First-principles data

octafluorocyclobutane adsorbed on bare β-Si3N4(0001), coverage 0.67 per nm², reacted: split into C4F5 (on N and Si) and 3 × F (on Si), 3 C-F bonds opened; rev-vdW-DF2//r²SCAN+rVV10 (remark: not checked against measurements; the surface is metastable, as it has a lower form; other products may be lower); reactive adsorption energy relative to the gas-phase molecule (negative = exothermic) -6.88 eV